DFT-HSE06 gives Ca2Al7Ga in C222 (remark: doubtful: it includes the strain energy of another functional's geometry) a heat of formation of -0.22 eV/atom.